Computed values

[GGA-PBE] LiCaZr2Pt12 (I4/mmm): D(E) averaged from about 0.4 eV below to about 0.4 eV above EF = 0.690 states/eV per atom, energy of mixing ΔE_mix (reference states: CaZrPt6 and LiZrPt6, both in space group P4/mmm) = 16.32 meV atom⁻¹
[r²SCAN] WGeSi (Cm), Bi substituting for Si (next to 5 Ge and 5 W), 1 in 12: D(E) averaged from about 0.4 eV below to about 0.4 eV above EF = 0.183 states/eV per atom